First-principles data

With PBEsol, we obtain for Pb2Sn4ZnHgSe8 [No. 12] an atomic volume of 25.4 Å^3/atom. With r2SCAN, we obtain for the point defect W_Sn (site 2 of 2) in Sn2GeSiO8 [No. 44] (substituted fraction x = 1/8) (remark: doubtful) a net spin magnetic moment per cell of 1.926 μB and a highest spin magnetic moment among all atomic sites of 0.966 μB. With MS0, we obtain for the point defect V_Cd^{×} (site 5 of 6) in Cd2SeTe [No. 25] (pure-element reservoirs, 24-atom supercell) (remark: doubtful: it includes the strain energy of another functional's geometry) a defect formation energy of 2.84 eV. With r2SCAN, we obtain for the point defect P_N (next to 1 Ge, 1 Hf and 2 Si) in HfGe3Si2N8 [No. 12] (substituted fraction x = 1/16) a unit-cell parameter a of 11.06 angstrom, a b-axis lattice constant of 5.832 angstrom, a c-axis length of 5.840 angstrom and a ΔV_atom/V_atom of 8.419 %. Calculations on TbTlSe2 [No. 166] with PBEsol yield an E_form of -1.34 eV/atom. Calculations on the point defect Ni_Al^{×} (8-fold site) in PtNi6AgAl8 [No. 65] (pure-element reservoirs, 32-atom supercell) with r2SCAN yield a defect formation energy of 1.25 eV. Calculations on Ti substituting for Ta (site 1 of 4) in Ta8Nb2C5 [P-1] (1 in 16) with PBEsol yield a density of states within about 0.4 eV of the Fermi energy of 0.376 states/eV per atom. Calculations on the point defect Pb_Mo (site 2 of 3) in Ti2Mo5 [No. 166] (substituted fraction x = 1/20) with r2SCAN yield a substitution energy of 1.70 eV. Calculations on the point defect Ga_In^{×} (next to 3 As and 1 P) in In3Ga4PAs6 [No. 1] (pure-element reservoirs, 28-atom supercell) with SevenNet-0 (machine-learned potential) yield a defect formation energy of -0.27 eV. Calculations on the point defect I_Te^{×} in vacancy-ordered double perovskite Rb2TeI6 [No. 128] (pure-element reservoirs, 36-atom supercell) with PET-OMat-S (machine-learned potential) yield a defect formation energy of 1.90 eV. Calculations on a (110)-oriented film of MnFeAl2 (≈8-Å-thick layer) with PBEsol yield a workfunction of 4.62 eV. With PBEsol, we obtain for a (110)-oriented Ru2CoCuAl2 surface [No. 123] (thickness t = 6.1 Å) a workfunction of 4.91 eV. Calculations on the point defect Co_Ni (site 2 of 3) in Fe7PtNi6 [No. 123] (x_Co = 8.33%) with PBEsol (remark: doubtful: differences from other cells or methods may come from unequal k-meshes, smearings or other settings) yield a net spin magnetic moment per cell of 45.83 μB and a highest spin magnetic moment among all atomic sites of 2.683 μB. Calculations on Hg3Zn3S4Te2 [Cm] with Stillinger-Weber (force field) yield a Hill shear modulus of 26.90 GPa, a Young's modulus (Voigt–Reuss–Hill average) of 71.82 GPa, a highest phonon frequency at q = 0 for the cell used in the calculation of 417.6 cm^-1, a Poisson's ratio (Voigt–Reuss–Hill average) of 0.335, a longitudinal acoustic velocity (polycrystalline average) of 4.088 km s⁻¹ and a transverse elastic wave velocity in the polycrystal of 2.036 km s⁻¹. Calculations on the point defect Ir_Rh in CaAgRhH6 [No. 216] (substituted fraction x = 1/4) with PBEsol yield a calculated maximum gap around the Fermi energy of 1.942 eV and a calculated energy separation between the highest filled and lowest empty states of 1.942 eV. Calculations on a (010)-oriented Fe2Co2Al7 surface [No. 12] (thickness t = 3.7 Å) with r2SCAN yield a magnetic moment of 0.75 Bohr magnetons per atom. Calculations on S substituting for Bi in InBi [P4/nmm] (1 in 16) with MACE-MPA-0 (machine-learned potential) yield a substitution energy of -0.55 eV. With r2SCAN, we obtain for Zr substituting for Al (6-fold site) in δ-Al3Ni2 [P-3m1] (1 in 18) a unit-cell parameter a of 4.054 angstrom, a c-axis length of 4.873 angstrom, a mean dopant-site bond length (CN = 6) of 2.501 angstrom and a ΔV_atom/V_atom of 2.645 %. With r2SCAN, we obtain for the point defect Ba_K in K2AgCuTe2 [No. 187] (substituted fraction x = 1/8) a calculated maximum gap around the Fermi energy of 0.849 eV and a calculated energy separation between the highest filled and lowest empty states of 0.000 eV. Calculations on a (010)-oriented Ba2Au2Sn surface [No. 71] (thickness t = 9.6 Å) with SevenNet-l3i5 (machine-learned potential) yield a γ_surf of 0.27 J/m². With r2SCAN, we obtain for the point defect W_Ru^{×} in W2Ru3Ir3 [No. 187] (simulation box of 24 atoms) a density of states within about 0.4 eV of the Fermi energy of 0.588 states/eV per atom. Calculations on Pb substituting for Hf in HfZrN2 [P-6m2] (1 in 9) with SevenNet-l3i5 (machine-learned potential) yield a substitution energy of 6.94 eV. With r2SCAN+SOC, we obtain for the point defect V_S^{×} in Y2SiS [No. 141] (pure-element reservoirs, 32-atom supercell) (remark: doubtful: it includes the strain energy of another functional's geometry) a defect formation energy of 5.20 eV. Calculations on a (001)-oriented SrNiAl2 surface [No. 63] (thickness t = 10.7 Å) with HSE06 yield a workfunction of 3.77 eV.